Calculated properties

crystal & functional & remark & result \\
\hline
hexagonal WSe2(0001) deposited on TiO2(110) (P4_2/mnm) & r2SCAN+rVV10 & - & work of separation (WoS) 0.318 J m⁻²; shortest nearest-neighbor distance across the interface 3.11 angstrom; interfacial dipole -0.271 eV \\
cubic CsAu(100) deposited on trigonal BaSb2O6(11-20) & r2SCAN+rVV10 & - & work of separation (WoS) 1.04 J m⁻²; shortest nearest-neighbor distance across the interface 2.15 angstrom; interfacial dipole -0.644 eV \\
Fm-3m NbN(100) on Cmcm YBO3(100) & r2SCAN+rVV10 & this method failed a lab check: work of separation & work of separation (WoS) 1.19 J m⁻² \\
β-K2SO4(001) deposited on hexagonal Si3N4(10-10) & r2SCAN+rVV10 & - & work of separation (WoS) 1.35 J m⁻²; shortest nearest-neighbor distance across the interface 1.83 angstrom; interfacial dipole -3.81 eV \\
Im-3m Na(100) on Pm-3n W(110), fit 4 & r2SCAN+rVV10 & - & work of separation (WoS) 1.49 J m⁻²; shortest nearest-neighbor distance across the interface 2.97 angstrom; ΔΦ (Na relative to W) -2.13 eV \\
Ag(111) on Y2SiO5(−111) (X2 oxyorthosilicate structure) & r2SCAN+rVV10 & this method failed a lab check: a work of adhesion's change between two substrates & interfacial cleavage energy 0.780 J m⁻²; W_ad (capped at 2γ_metal) 0.780 J m⁻²; contact angle 112 ° \\
hexagonal Mg(10-11) deposited on hexagonal CrSi2(10-10) & r2SCAN+rVV10 & this method failed a lab check: work of separation & work of separation (WoS) 2.29 J m⁻² \\
tetragonal CuInSe2(110) deposited on α-Ge3N4(10-10) & r2SCAN+rVV10 & - & work of separation (WoS) 1.31 J m⁻²; shortest nearest-neighbor distance across the interface 1.84 angstrom; interfacial dipole -0.444 eV \\